r2SCAN run on (112̄0)-oriented Co₂Fe surface (P6̄m2), slab thickness = 6.1 Å finished: DOS within ~0.2 eV of EF = 0.748 states/eV per atom, spin polarization ratio near the Fermi energy = -66.04 %, largest on-site spin moment = 3.066 Bohr magnetons